Simulation summary

## AlI* dissociation to Al* + I* on P-precovered (5.5 nm⁻²) Al/Co-terminated CoAl(110), surface cell area 0.91 nm²
rev-vdW-DF2 results
Al-I separation at the saddle point for the dissociating bond: 3.52 Å
rigid-slab imaginary frequency at the first-order saddle point, given as a positive number: 34 cm^-1
total net Bader charge of the adsorbed species in the TS geometry: 1.20 e
zero-point energy correction to the forward activation energy: -0.01 eV

## Al(Me-amd)I2* → Al(Me-amd)I* + I* on the Al/Ir-terminated IrAl(110) surface, Me-amd: N,N'-dimethylacetamidinate
rev-vdW-DF2 results
remark: the barrier may be too low, as DFT didn't follow the whole path
Al-I separation at the saddle point for the dissociating bond: 3.42 Å
rigid-slab imaginary frequency at the first-order saddle point, given as a positive number: 34 cm^-1
total net Bader charge of the adsorbed species in the TS geometry: 0.12 e
zero-point energy correction to the forward activation energy: -0.01 eV